Computed values

r2SCAN meta-GGA gives monoclinic LaAg5Se4 (space group C2/m) ((100) in-plane biaxial strain of +1.6%) a longest La bond length in the first coordination shell of 3.092 Å and an out-of-plane strain normal to (100) of -1.666 %.
r2SCAN meta-GGA predicts that La4CoBiSb (space group Amm2) (+3% uniaxial strain along [100]) has a longest La bond length in the first coordination shell of 2.936 Å and a mean transverse normal strain of -0.597 %.